Q: What does ωB97M-V/SMD//B3LYP-D4 give for the second transition state in the aqueous cleavage of the Si-O bond of SiF3-OSn(OH)3 (a cluster model of a silicate of Sn) by OH⁻ (3 further explicit waters, etchant at 1 mol/L, associative path; at this point: 2 H transfers)?
A: The Si-O Wiberg bond order (bond to the leaving group) is 0.72, the IAO-derived charge of the silicon center is 1.98 e and the leaving-oxygen IAO charge is -0.97 e.

Task: estimate the ωB97M-V/SMD//B3LYP-D4 result for the second intermediate along the pathway by which H$_3$PO$_4$ breaks the Si–O bond of Si(OSiH$_3$)F$_2$-OSiH$_3$ (a cluster representing SiO$_2$) in water (3 further explicit waters, etchant at 1 mol/L, associative path; at this point: adduct).
Answer: Si-O Wiberg bond order (bond to the leaving group) 0.70 and leaving-oxygen IAO charge -1.01 e

Task: estimate the ωB97M-V/SMD//B3LYP-D4 result for the third intermediate in the aqueous cleavage of the Si-O bond of Si(OH)F2-OH by HF2⁻ (3 further explicit waters, etchant at 1 mol/L, associative path; at this point: adduct).
Answer: Si-O Wiberg bond order (bond to the leaving group) 0.43, IAO-derived charge of the silicon center 2.02 e and leaving-oxygen IAO charge -0.73 e

Q: What does ωB97M-V/SMD//B3LYP-D4 give for the second intermediate in the aqueous cleavage of the Si-O bond of SiF3-OSiH3 (a cluster model of SiO2) by HF2⁻ (1 further explicit water, etchant at 1 mol/L, associative path; at this point: adduct)?
A: The Si-O Wiberg bond order (bond to the leaving group) is 0.55, the IAO-derived charge of the silicon center is 1.98 e and the leaving-oxygen IAO charge is -0.97 e.

Q: What does ωB97M-V/SMD//B3LYP-D4 give for the first intermediate along the pathway for aqueous Si–O cleavage by H$_3$PO$_4$ in SiO$_2$ modeled as the Si(OH)$_3$-OSiH$_3$ cluster (6 further explicit waters, etchant at 1 mol/L, associative path; at this point: adduct)?
A: The Si-O Wiberg bond order (bond to the leaving group) is 0.57, the IAO-derived charge of the silicon center is 1.86 e and the leaving-oxygen IAO charge is -1.04 e.

Task: estimate the ωB97M-V/SMD//B3LYP-D4 result for the transition state in the aqueous cleavage of the Si-O bond of Si(CH3)2-O in the ring Si(CH3)2O(SiH2O) (a cluster model of a low-k organosilicate) by OH⁻ (3 further explicit waters, etchant at 1 mol/L, direct path with no adduct; at this point: Si-O forms, Si-O breaks and H transfer).
Answer: Si-O Wiberg bond order (bond to the leaving group) 0.64, IAO-derived charge of the silicon center 1.69 e, leaving-oxygen IAO charge -1.05 e and bond order (Wiberg) of the nascent Si–O bond 0.06

Task: estimate the ωB97M-V/SMD//B3LYP-D4 result for the first transition state in the aqueous cleavage of the Si-O bond of Si-OH at a corner of the cage Si4O6, whose other corners bear H (a cluster model of SiO2) by water (3 further explicit waters, in pure water, associative path; at this point: Si-O forms).
Answer: Si-O Wiberg bond order (bond to the leaving group) 0.81, IAO-derived charge of the silicon center 1.89 e, leaving-oxygen IAO charge -0.88 e and bond order (Wiberg) of the nascent Si–O bond 0.20

Q: What does ωB97M-V/SMD//B3LYP-D4 give for the third transition state in the aqueous cleavage of the Si-O bond of Si(OH)3-OSi(CH3)3 (a cluster model of a silylated oxide or low-k film) by HF with H3O⁺ (3 further explicit waters, etchant at 1 mol/L, its parts already together, associative path; at this point: H transfer)?
A: The Si-O Wiberg bond order (bond to the leaving group) is 0.40, the IAO-derived charge of the silicon center is 1.94 e and the leaving-oxygen IAO charge is -0.81 e.

Q: What does ωB97M-V/SMD//B3LYP-D4 give for the second intermediate in the aqueous cleavage of the Si-O bond of SiF3-OZr(OH)3 (a cluster model of a silicate of Zr) by HF with H3O⁺ (3 further explicit waters, etchant at 1 mol/L, its parts already together, associative path; at this point: adduct)?
A: The Si-O Wiberg bond order (bond to the leaving group) is 0.63, the IAO-derived charge of the silicon center is 2.06 e and the leaving-oxygen IAO charge is -0.85 e.

Q: What does ωB97M-V/SMD//B3LYP-D4 give for the first transition state in the aqueous cleavage of the Si-O bond of Si(OSiH3)3-OSiH3 (a cluster model of SiO2) by HO2⁻ (keeping its O-O bond) (3 further explicit waters, etchant at 1 mol/L, associative path; at this point: Si-O forms)?
A: The Si-O Wiberg bond order (bond to the leaving group) is 0.71, the IAO-derived charge of the silicon center is 1.90 e, the leaving-oxygen IAO charge is -1.00 e and the bond order (Wiberg) of the nascent Si–O bond is 0.16.

Task: estimate the ωB97M-V/SMD//B3LYP-D4 result for the third transition state for neutral hydrolysis of the Si-O bond of Si(OH)F$_2$-OSiH$_3$, a cluster model of SiO$_2$, in pure water (6 further explicit waters, in pure water, associative path; at this point: Si-O breaks and H transfer).
Answer: Si-O Wiberg bond order (bond to the leaving group) 0.24, IAO-derived charge of the silicon center 2.00 e and leaving-oxygen IAO charge -0.88 e

Q: What does ωB97M-V/SMD//B3LYP-D4 give for the intermediate in the aqueous cleavage of the Si-O bond of Si(CH3)(OH)2-OH (a cluster model of a low-k organosilicate) by water (helped by H3PO4) (3 further explicit waters, etchant at 1 mol/L, associative path; at this point: adduct)?
A: The Si-O Wiberg bond order (bond to the leaving group) is 0.36, the IAO-derived charge of the silicon center is 1.78 e and the leaving-oxygen IAO charge is -0.69 e.

Task: estimate the ωB97M-V/SMD//B3LYP-D4 result for the first transition state in the aqueous cleavage of the Si-O bond of SiF-O at a corner of the prism Si6O9, on the edge between its two triangles, whose other corners bear H (a cluster model of SiO2) by H3PO4 (3 further explicit waters, etchant at 1 mol/L, associative path; at this point: Si-O forms).
Answer: Si-O Wiberg bond order (bond to the leaving group) 0.70, IAO-derived charge of the silicon center 1.96 e, leaving-oxygen IAO charge -1.00 e and bond order (Wiberg) of the nascent Si–O bond 0.21

Q: What does ωB97M-V/SMD//B3LYP-D4 give for the fourth transition state in the aqueous cleavage of the Si-O bond of SiF3-OAl(OH)2(H2O) (a cluster model of a silicate of Al) by F⁻ (3 further explicit waters, etchant at 1 mol/L, associative path; at this point: H transfer)?
A: The Si-O Wiberg bond order (bond to the leaving group) is 0.43, the IAO-derived charge of the silicon center is 1.99 e and the leaving-oxygen IAO charge is -0.86 e.